DFT results

Q: What does r2SCAN give for a near-interface Si dangling bond with two O and one Si back-bonds at SiO2 on Si(001) (model 2) (0.9 Å into the amorphous SiO2 from interface 1, total charge 0, reaction: Si-H + H2S → Si-SH + H2) (remark: one path at one site in one model; not checked against measurements)?
A: The energy of the reaction's starting structure, taking the isolated uncharged passivated site plus H2S in vacuum as zero is -0.03 eV, the ETS − [E(neutral passivated site) + E(H2S, gas)] is 1.64 eV and the final-state energy relative to the isolated neutral passivated site and gas-phase H2S is 0.34 eV.